DFT results

SnC (space group P4$_{2}$/mnm)
functional: DFT-PBEsol
volume: 16.6 Å^3/atom

BeCdZn$_{2}$O$_{4}$ (space group R3m)
functional: PBEsol+U
volume: 10.8 Å^3/atom

CdGeP$_{2}$ chalcopyrite, -3% biaxial strain in the (110) plane
functional: DFT-HSE06
(110) out-of-plane strain: 2.291 %

Mo$_{2}$Co (space group I4/mcm)
functional: DFT-PBEsol
remark: without LO-TO splitting
highest phonon wavenumber at q = 0 (without LO–TO splitting): 336 1/cm